First-principles data

1. α-cristobalite SiO₂(101) surface with 4.9 single silanol groups per nm², band of the O-H stretch of weakly hydrogen-bonded OH bonded to Ru and Si (one mode per cell) at the reacting site after the step Ru(chd)(CO)3 → Ru(chd)(CO)2* + CO (chd = 1,3-cyclohexadiene), lateral cell size 1.6 nm²: r2SCAN+rVV10 (remark: such values missed their lab check in r2SCAN+rVV10; the product may have lower forms; rough for a hydrogen-bonded group) band position with Morse anharmonic correction 3477 1/cm